r2SCAN+D3(BJ)-ATM gives the (11-20) facet of trigonal Mg<sub>2</sub>CdZnSe<sub>4</sub> (P3m1, trigonal) (8.3 Å film) an electron affinity (EA) of 3.57 eV.
DFT-r2SCAN gives the (11-20) facet of rhombohedral KN<sub>3</sub> (R-3m, rhombohedral) (4.1 Å film) an electron affinity (EA) of 0.66 eV.
DFT (LDA) gives the (110) facet of monoclinic Ba<sub>2</sub>Sn<sub>3</sub>O<sub>8</sub> (C2/m, monoclinic) (11.4 Å film) an electron affinity (EA) of 3.23 eV.
N12-SX gives the (010) surface of CaO2 (Pna21) (7.2 Å film) an electron affinity (EA) of 1.21 eV.
PBEsol+D3(BJ) predicts that the (010) facet of monoclinic CdGePAs (Cc, monoclinic) (4.1 Å film) has an electron affinity (EA) of 4.38 eV.
HISS gives a sheet of TiS3 (Cmcm) (1 layer) an electron affinity (EA) of 4.60 eV.
DFT-PBEsol gives the (010) facet of orthorhombic Pb<sub>3</sub>TeO<sub>4</sub>I<sub>2</sub> (Amm2, orthorhombic) (8.6 Å film) an electron affinity (EA) of 4.83 eV.
DFT-HSE06 gives the (010) facet of orthorhombic BaZn<sub>2</sub>Sb<sub>2</sub> (Pnma, orthorhombic) (4.5 Å film) an electron affinity (EA) of 2.79 eV.
vdW-DF3-opt2 gives the (11-20) facet of rhombohedral MgPbF<sub>6</sub> (R-3, rhombohedral) (13.3 Å film) an electron affinity (EA) of 6.85 eV.
DFT-PBEsol predicts that the (100) facet of orthorhombic Bi<sub>2</sub>O<sub>2</sub>S (Pnnm, orthorhombic) (5.7 Å film) has an electron affinity (EA) of 4.13 eV.
HISS+SOC gives a 2D slab of monoclinic Bi<sub>2</sub>In<sub>3</sub>SbTe<sub>9</sub> (Cm, monoclinic) (1 layer) (remark: doubtful) an electron affinity (EA) of 4.94 eV.
DFT-PBEsol gives the (110) facet of L-Mg<sub>2</sub>NF (7.4 Å film) an electron affinity (EA) of 3.62 eV.
TM predicts that a 2D slab of triclinic ZnPS<sub>3</sub> (P-1, triclinic) (1 layer) has an electron affinity (EA) of 3.13 eV.
DFT-r2SCAN gives a sheet of TiSn4S5Se5 (remark: doubtful) an electron affinity (EA) of 5.72 eV.
DFT-HSE06 predicts that the (311) facet of gray tin (Sn) (7.9 Å film, hydrogen-capped) has an electron affinity (EA) of 3.63 eV.
DFT-HSE06 predicts that the (11-20) facet of rhombohedral Cd<sub>3</sub>Zn<sub>2</sub>SeTe<sub>4</sub> (R3m, rhombohedral) (4.4 Å film) has an electron affinity (EA) of 3.12 eV.
DFT-PBEsol predicts that the (100) facet of monoclinic Hg<sub>2</sub>As<sub>3</sub>Br (C2/c, monoclinic) (8.0 Å film) has an electron affinity (EA) of 3.88 eV.
r2SCAN+D3(BJ) predicts that a 2D slab of monoclinic ordered Hf<sub>0.25</sub>Zr<sub>0.75</sub>S<sub>2</sub> (P2/m, monoclinic) (2 layers) has an electron affinity (EA) of 5.28 eV.
DFT-r2SCAN predicts that the (110) surface of BaZrF6 (Cmme) (6.3 Å film) has an electron affinity (EA) of 1.48 eV.
DFT (LDA) gives the (001) facet of tetragonal Tl<sub>2</sub>CdGeS<sub>4</sub> (I-42m, tetragonal) (6.5 Å film) an electron affinity (EA) of 5.56 eV.
HISS gives the (11-20) surface of Li2BaSrSb2 (P-3m1) (9.7 Å film) an electron affinity (EA) of 2.07 eV.
DFT-HSE06 gives the (001) surface of LaCrS3 (Pnma) (19.4 Å film) an electron affinity (EA) of 4.09 eV.
DFT (LDA) predicts that the (100) facet of monoclinic SrLaAgSe<sub>3</sub> (P2<sub>1</sub>/m, monoclinic) (15.3 Å film) has an electron affinity (EA) of 4.17 eV.
DFT-PBEsol predicts that a (010) slab of ordered Hg<sub>0.75</sub>Zn<sub>0.25</sub>S (about 8 Å thick (on the ordered crystal's own axes), with Se for the outermost S) has an electron affinity (EA) of 4.51 eV.